[r2SCAN+rVV10] Cd3Cs2Te4 (Ibam, #72): ρ = 5.42 g/cm³, signed distance to the hull of all other phases (positive above) = -35 meV/atom, E_coh per atom = 2.60 eV atom⁻¹; vs measured: Cd3Cs2Te4 (phase not stated): density 5.54 g/cm³
[r2SCAN+rVV10] GeBr2F2 (C2/c, #15): G-modulus = 5 GPa, elastic modulus = 13 GPa
[DFT-HSE06] Sc2Sr2O5 (Ima2, #46): calculated energy band gap = 4.8 eV
[Boltzmann equation in r2SCAN+D4] aluminum monosulfide (R3m, #160): relative coherence contribution to the lattice thermal conductivity at room temperature (BTE, r2SCAN) = 0.11 %, isotropically averaged lattice contribution to the thermal conductivity at room temperature (vdW-corrected r2SCAN) = 42.1 W/m-K, ⟨Γ/ω⟩ (phonon BTE, r2SCAN, 300 K) = 0.57 %, lattice contribution to the thermal conductivity along the least conducting axis at room temperature, calculated by solving the BTE with the r²SCAN functional = 2.33 W/m-K, highest-to-lowest directional ratio of lattice thermal conductivity κl at room temperature obtained by solving the BTE with r2SCAN force constants = 26.58
[DFT-r2SCAN] LaFeRhSi2 (P4/nmm): ρ = 6.77 g/cm³, signed distance to the hull of all other phases (positive above) = 17 meV/atom, E_coh per atom = 5.49 eV atom⁻¹, DOS at the Fermi level = 0.39 per eV per atom
[r2SCAN, with independent particles] Pt3SnBi2 (Cmcm): imaginary part of the film's refractive index at 248 nm = 2.21, 248 nm refractive index (RI) of the film = 1.66
[r2SCAN+rVV10] Ni8P3 (R-3c, #167): magnetic moment per atom = 0.0 μB per atom
[DFT-r2SCAN] Sc3S2 (R-3m, #166), (01-18) face: E_surf = 1.0 J m-2
[r2SCAN+rVV10] Al4CdAs4Se (Cm, #8): volume per atom = 24 Å3/atom
[DFT-HSE06] CoAl2O4 (Fd-3m): magnetic moment per atom = 0.0 μB per atom
[DFT-r2SCAN] Ir4PrSr (F-43m, #216) (remark: 4f moments left out): magnetic moment per atom = 0.0 μB per atom
[DFT-r2SCAN] Pd4LaSb2 (P42/mnm, #136): K0 = 120 GPa
[r2SCAN+rVV10] In5Rh2 (C2/m, #12), (20-3) face: E_surf = 1.2 J m-2
[DFT-HSE06] InCsI2 (P21/c, #14): calculated energy band gap = 2.4 eV
[DFT-r2SCAN] PbHfB2O6 (R-3, #148): volume per atom = 12 Å3/atom
[HSE06, on the structure from r2SCAN+rVV10, of the electrons alone, at long wavelengths] ordered HfSe1.5S1.5 (Pm, #6): HSE06 birefringence = 0.584, HSE06 refractive index = 2.680